hydroxylated anatase TiO₂(001) surface bearing 4.7 terminal OH/nm², after 1.6 OH/nm² were substituted by Cl, cell area 1.28 nm²
functional: r2SCAN+rVV10
number of back bonds broken in the simulation cell: 0.0

Si(111)-Cl surface with 10.4 nm⁻² of additional adsorbed Cl on top of one Cl per top Si atom, cell area 1.15 nm²
functional: r2SCAN+rVV10
remark: a rebuilt layer, which a real surface needn't reach
number of back bonds broken in the simulation cell: 9

Si₀.₅Ge₀.₅(100)(2×1) with one H on each dimer atom and 1.6 HF per nm² adsorbed onto it, cell area 1.23 nm²
functional: r2SCAN+rVV10
remark: a rebuilt layer, which a real surface needn't reach; one random arrangement of the alloy
number of back bonds broken in the simulation cell: 2

clean W(110) surface after uptake of 28.3 O atoms/nm², cell area 0.85 nm²
functional: r2SCAN+rVV10
remark: a rebuilt layer, which a real surface needn't reach
number of back bonds broken in the simulation cell: 20

clean Al(100) surface after uptake of 3.1 F atoms/nm², cell area 1.27 nm²
functional: r2SCAN+rVV10
remark: a rebuilt layer, which a real surface needn't reach
number of back bonds broken in the simulation cell: 8

initially bare rutile SnO2(110), after replacing 7.0 O per nm² by 2 Cl each, 1.29 nm² cell
functional: r2SCAN+rVV10
remark: a rebuilt layer, which a real surface needn't reach; sensitive to the slab's thickness
number of back bonds broken in the simulation cell: 1

clean Ir(111) surface after uptake of 15.7 N atoms/nm², cell area 0.76 nm²
functional: r2SCAN+rVV10
remark: a rebuilt layer, which a real surface needn't reach
number of back bonds broken in the simulation cell: 30

monolayer MoS2, after replacing 8.6 S per nm² by F, 1.40 nm² cell
functional: r2SCAN+rVV10
remark: a rebuilt layer, which a real surface needn't reach
number of back bonds broken in the simulation cell: 4

hydroxylated β-Ga₂O₃(010) surface (5.8 terminal OH nm⁻², 5.8 bridging OH nm⁻²) after substitution of Br for 11.6 OH nm⁻², cell area 1.37 nm²
functional: r2SCAN+rVV10
remark: a rebuilt layer, which a real surface needn't reach
number of back bonds broken in the simulation cell: 8

a rearranged form of amorphous Si3N4 with NH2 and NH, after replacing 1.7 NH2 per nm² by F, 1.16 nm² cell
functional: r2SCAN+rVV10
remark: one patch of a glass that a learned potential made
number of back bonds broken in the simulation cell: 0.0

initially unpassivated TiN(100) with bromine adsorbed to an areal density of 2.8 atoms/nm², cell area 0.71 nm²
functional: r2SCAN+rVV10
number of back bonds broken in the simulation cell: 0.0

AlN(101̄0) (initially clean) + 2.2 HF(ads) per nm², cell area 0.93 nm²
functional: r2SCAN+rVV10
number of back bonds broken in the simulation cell: 0.0

4H-SiC(0001), with one OH on each top Si atom, after replacing 12.2 OH per nm² by F, 0.98 nm² cell
functional: r2SCAN+rVV10
remark: a rebuilt layer, which a real surface needn't reach; on the hexagonally stacked one of this polytype's two terraces; the starting surface has a lower form
number of back bonds broken in the simulation cell: 12

initially unpassivated RuAl(110) with chlorine adsorbed to an areal density of 4.0 atoms/nm², cell area 1.00 nm²
functional: r2SCAN+rVV10
remark: r2SCAN+rVV10's magnetism here may be an artefact
number of back bonds broken in the simulation cell: 0.0

Br-substituted hydroxylated hexagonal La₂O₃(0001) (rearranged OH termination, 2.5 OH replaced per nm²), cell area 1.20 nm²
functional: r2SCAN+rVV10
remark: a rebuilt layer, which a real surface needn't reach
number of back bonds broken in the simulation cell: 1

surface-aminated monoclinic HfO₂(001) with 3.8 × 10¹⁴ bridging NH₂/cm² and 3.8 × 10¹⁴ bridging OH/cm², after adsorption of 3.8 × 10¹⁴ HCl/cm², cell area 1.05 nm²
functional: r2SCAN+rVV10
remark: a rebuilt layer, which a real surface needn't reach; the starting surface has a lower form
number of back bonds broken in the simulation cell: 4

GaN(101̄0) (initially clean) + 3.0 HF(ads) per nm², cell area 0.99 nm²
functional: r2SCAN+rVV10
number of back bonds broken in the simulation cell: 0.0

clean Ru(0001) surface after uptake of 23.8 H atoms/nm², cell area 0.76 nm²
functional: r2SCAN+rVV10
number of back bonds broken in the simulation cell: 0.0

rearranged F-containing amorphous Al₂O₃ after replacement of 5.4 O/nm² with 2 F each, cell area 1.11 nm²
functional: r2SCAN+rVV10
remark: a rebuilt layer, which a real surface needn't reach; one patch of a glass that a learned potential made
number of back bonds broken in the simulation cell: 2

initially bare Ni(111), after adsorbing 14.4 S per nm², 0.62 nm² cell
functional: r2SCAN+rVV10
remark: a rebuilt layer, which a real surface needn't reach
number of back bonds broken in the simulation cell: 26

clean Pt(111) surface after uptake of 3.7 Cl atoms/nm², cell area 0.80 nm²
functional: r2SCAN+rVV10
remark: r2SCAN+rVV10's magnetism here may be an artefact
number of back bonds broken in the simulation cell: 0.0

initially bare bixbyite-type In₂O₃(111) after O → 2 Br exchange at 3.4 O sites per nm², cell area 1.78 nm²
functional: r2SCAN+rVV10
remark: a rebuilt layer, which a real surface needn't reach
number of back bonds broken in the simulation cell: 1

initially bare Cu(111), after adsorbing 6.1 S per nm², 0.66 nm² cell
functional: r2SCAN+rVV10
number of back bonds broken in the simulation cell: 0.0

Ge(111):H, one H on each top Ge atom, after substituting I for 7.2 H per nm², cell area 1.25 nm²
functional: r2SCAN+rVV10
number of back bonds broken in the simulation cell: 0.0

initially unpassivated NiAl(110) with oxygen adsorbed to an areal density of 13.0 atoms/nm², cell area 0.92 nm²
functional: r2SCAN+rVV10
remark: a rebuilt layer, which a real surface needn't reach; r2SCAN+rVV10's magnetism here may be an artefact
number of back bonds broken in the simulation cell: 58

hydroxylated bixbyite Y₂O₃(111), with 3.1 bridging OH per nm², after replacing 3.1 OH per nm² by Cl, cell area 1.94 nm²
functional: r2SCAN+rVV10
number of back bonds broken in the simulation cell: 0.0

rearranged, fluorinated (1̄11) surface of monoclinic ZrO₂ with fluorine on it, after adsorbing 0.8 molecules of HF per square nanometer, cell area 1.33 nm²
functional: r2SCAN+rVV10
remark: a rebuilt layer, which a real surface needn't reach
number of back bonds broken in the simulation cell: 2

initially bare Mo(110), after adsorbing 1.2 F per nm², 0.84 nm² cell
functional: r2SCAN+rVV10
number of back bonds broken in the simulation cell: 0.0

Br-adsorbed NiSi(010) (3.5 atoms/nm² on the bare surface, Pnma setting with b shortest), cell area 1.13 nm²
functional: r2SCAN+rVV10
remark: a rebuilt layer, which a real surface needn't reach; the starting surface has a lower form
number of back bonds broken in the simulation cell: 4

initially bare α-quartz SiO2(0001), closed by siloxane bridges, after replacing 2.8 O per nm² by 2 Cl each, 1.44 nm² cell
functional: r2SCAN+rVV10
remark: a rebuilt layer, which a real surface needn't reach
number of back bonds broken in the simulation cell: 2

initially bare Pd(111), after adsorbing 1.3 H per nm², 0.79 nm² cell
functional: r2SCAN+rVV10
remark: its electronic state is in doubt; r2SCAN+rVV10's magnetism here may be an artefact
number of back bonds broken in the simulation cell: 0.0